DFT results

Q: What does r2SCAN meta-GGA give for rhombohedral ordered In₀.₅Ga₀.₅F₃ [R-3, no. 148]?
A: The electron density-of-states effective mass is 0.51 mₑ, the conduction-band effective DOS at 300 K is 9.3e+18 cm⁻³, the hole mass is 6.9 mₑ, the valence-band density-of-states effective mass is 13 mₑ, the valence-band effective DOS at 300 K is 1.1e+21 cm⁻³ and the energy separation between the two highest valence bands is 0.00 eV.

Task: estimate the r2SCAN+U+rVV10 result for triclinic Cl8 Cs1 Fe2 Y1 [P-1, no. 2].
Answer: electron density-of-states effective mass 24 mₑ, conduction-band effective DOS at 300 K 2.9e+21 cm⁻³, energy separation to the next conduction band of the same spin 0.19 eV, hole mass 21 mₑ, valence-band density-of-states effective mass 12 mₑ and valence-band effective DOS at 300 K 1.1e+21 cm⁻³

Task: estimate the r2SCAN meta-GGA result for triclinic Ba1 F6 Ru1 [P-1, no. 2].
Answer: electron density-of-states effective mass 3.4 mₑ, conduction-band effective DOS at 300 K 1.6e+20 cm⁻³, energy separation to the next conduction band of the same spin 0.08 eV, opposite-spin CB edge relative to the overall CB minimum 1.87 eV, hole mass 26 mₑ and valence-band density-of-states effective mass 16 mₑ

Q: What does r2SCAN+U give for Cs₂Mn(SeO₄)₂·6H₂O Tutton's salt?
A: The electron density-of-states effective mass is 0.39 mₑ, the conduction-band effective DOS at 300 K is 6.2e+18 cm⁻³, the energy separation to the next conduction band of the same spin is 0.53 eV, the opposite-spin CB edge relative to the overall CB minimum is 0.06 eV, the valence-band density-of-states effective mass is 11 mₑ and the valence-band effective DOS at 300 K is 8.8e+20 cm⁻³.

Task: estimate the r2SCAN+rVV10 result for orthorhombic Cs2 H1 Sb1 [Pnma, no. 62].
Answer: electron density-of-states effective mass 0.35 mₑ, conduction-band effective DOS at 300 K 5.2e+18 cm⁻³, CB1–CB2 separation 0.22 eV, hole mass 2.2 mₑ, valence-band density-of-states effective mass 4.9 mₑ and valence-band effective DOS at 300 K 2.7e+20 cm⁻³

Task: estimate the r2SCAN+rVV10 result for monoclinic Au1 Cl3 Tl1 [C2/m, no. 12].
Answer: electron density-of-states effective mass 4.1 mₑ, conduction-band effective DOS at 300 K 2.1e+20 cm⁻³, CB1–CB2 separation 2.61 eV, hole mass 1.2 mₑ, valence-band density-of-states effective mass 1.5 mₑ and valence-band effective DOS at 300 K 4.8e+19 cm⁻³

Task: estimate the r2SCAN meta-GGA result for orthorhombic B2 Eu1 H11 N1 [Pnma, no. 62].
Answer: electron density-of-states effective mass 1.5 mₑ, conduction-band effective DOS at 300 K 4.7e+19 cm⁻³, energy separation to the next conduction band of the same spin 0.15 eV, opposite-spin CB edge relative to the overall CB minimum 0.47 eV, valence-band density-of-states effective mass 35 mₑ and valence-band effective DOS at 300 K 5.2e+21 cm⁻³

Q: What does r2SCAN meta-GGA give for rhombohedral O7 Rb1 Sc1 Se2 [R-3m, no. 166]?
A: The electron density-of-states effective mass is 2.6 mₑ, the conduction-band effective DOS at 300 K is 1e+20 cm⁻³, the CB1–CB2 separation is 0.08 eV, the hole mass is 10 mₑ, the valence-band density-of-states effective mass is 15 mₑ and the valence-band effective DOS at 300 K is 1.5e+21 cm⁻³.

Q: What does r2SCAN+rVV10 give for monoclinic C4 Cl3 N5 S3 [P2₁/m, no. 11]?
A: The electron density-of-states effective mass is 5.6 mₑ, the conduction-band effective DOS at 300 K is 3.3e+20 cm⁻³, the CB1–CB2 separation is 0.13 eV, the hole mass is 1.9 mₑ, the valence-band density-of-states effective mass is 2.3 mₑ and the valence-band effective DOS at 300 K is 8.5e+19 cm⁻³.

Q: What does r2SCAN+rVV10 give for RbAgLaCl5 [C2/c]?
A: The electron density-of-states effective mass is 19 mₑ, the conduction-band effective DOS at 300 K is 2.1e+21 cm⁻³, the CB1–CB2 separation is 0.00 eV, the hole mass is 7.4 mₑ, the valence-band density-of-states effective mass is 5.2 mₑ and the valence-band effective DOS at 300 K is 2.9e+20 cm⁻³.

Q: What does r2SCAN+rVV10 give for tetragonal At1 Cs1 F1 [I4/mmm, no. 139]?
A: The electron density-of-states effective mass is 0.87 mₑ, the conduction-band effective DOS at 300 K is 2e+19 cm⁻³, the CB1–CB2 separation is 2.22 eV, the hole mass is 1.1 mₑ, the valence-band density-of-states effective mass is 4.6 mₑ and the valence-band effective DOS at 300 K is 2.5e+20 cm⁻³.

Task: estimate the r2SCAN meta-GGA result for orthorhombic CuTa₂O₆.
Answer: electron density-of-states effective mass 0.79 mₑ, conduction-band effective DOS at 300 K 1.8e+19 cm⁻³, energy separation to the next conduction band of the same spin 0.58 eV, opposite-spin CB edge relative to the overall CB minimum 0.16 eV, hole mass 4.1 mₑ and valence-band density-of-states effective mass 2.8 mₑ

Q: What does r2SCAN meta-GGA give for monoclinic Cs1 Ir1 O8 S2 [C2/m, no. 12]?
A: The electron density-of-states effective mass is 7.1 mₑ, the conduction-band effective DOS at 300 K is 4.7e+20 cm⁻³, the CB1–CB2 separation is 0.48 eV, the hole mass is 2.9 mₑ, the valence-band density-of-states effective mass is 8.9 mₑ and the valence-band effective DOS at 300 K is 6.6e+20 cm⁻³.

Task: estimate the r2SCAN+rVV10 result for C8H11N3O4 [P21].
Answer: electron density-of-states effective mass 9.7 mₑ, conduction-band effective DOS at 300 K 7.6e+20 cm⁻³, CB1–CB2 separation 0.00 eV, hole mass 22 mₑ, valence-band density-of-states effective mass 9.9 mₑ and valence-band effective DOS at 300 K 7.8e+20 cm⁻³

Q: What does r2SCAN+U give for cubic Br6 Ce1 Fr2 Na1 [Fm-3m, no. 225]?
A: The electron density-of-states effective mass is 17 mₑ, the conduction-band effective DOS at 300 K is 1.8e+21 cm⁻³, the energy separation to the next conduction band of the same spin is 0.00 eV, the opposite-spin CB edge relative to the overall CB minimum is 0.88 eV, the valence-band density-of-states effective mass is 21 mₑ and the valence-band effective DOS at 300 K is 2.5e+21 cm⁻³.

Q: What does r2SCAN meta-GGA give for monoclinic Ba1 Mo1 N3 [C2/m, no. 12]?
A: The electron density-of-states effective mass is 5.6 mₑ, the conduction-band effective DOS at 300 K is 3.3e+20 cm⁻³, the CB1–CB2 separation is 0.99 eV, the hole mass is 2.1 mₑ, the valence-band density-of-states effective mass is 2.9 mₑ and the valence-band effective DOS at 300 K is 1.2e+20 cm⁻³.